Calculations on hexagonal Ir3Y2Zr (P6_3/mmc) with DFT (PBEsol) yield an average volume per atom of 19 Å3/atom.

Calculations on triclinic O8PbSiSn5 (P1) (close pair) with DFT (PBEsol) (remark: doubtful: the cells may differ in a second way, such as a distortion that only some of them made, so their differences needn't come from the stated change) yield a defect–defect interaction energy (negative if attractive) of -0.093 eV.